Formula & Theory & Remark & 0 K thermochemical threshold energy [eV] \\
\hline
the gas-phase dissociative ionization e⁻ + TiCp(OMe) → TiCp⁺ + OCH3 + 2 e⁻ & CCSD(T)//ωB97X-D3(BJ) & not checked against measurements & 10.77 \\
the gas-phase dissociative electron attachment e⁻ + Y(NCO)3 → Y(NCO)2⁻ + NCO & PBE0-D3(BJ)//ωB97X-D3(BJ) & not checked against measurements & 3.75 \\